DFT (r2SCAN) run on 4H-SiC (P63mc), Ni on Si's site, 4H polytype, hexagonal (h) Si site, charge -2, 2 unpaired electrons finished: separation between the nickel atom and each of its 3 nearest carbon atoms = 2.00 Å, Ni–C bond-stretching stiffness for each of the 3 C atoms closest to Ni = 6.9 eV/Å², interatomic distance r(Ni–C) to the 4th closest C atom = 2.01 Å, k_stretch(Ni–C) for the 4th nearest C = 6.3 eV/Å²